Computed values

[r2SCAN+D3(BJ)-ATM] Ir1 Sr2 (Fm-3m, #225), (110) surface, 7.6 Å thick film: vacuum work function = 2.8 eV
[r2SCAN] Mg1 Pt4 Sc5 (P4/mmm, #123), (110) surface, 9.4 Å thick film: vacuum work function = 3.7 eV
[r2SCAN] Ge2 V3 W3 (R32, #155), (10-10) surface, 7.9 Å thick film: vacuum work function = 4.2 eV
[HSE06] Al3 Co1 Ni3 Pt1 (P4mm, #99), (110) surface, 4.0 Å thick film: vacuum work function = 4.8 eV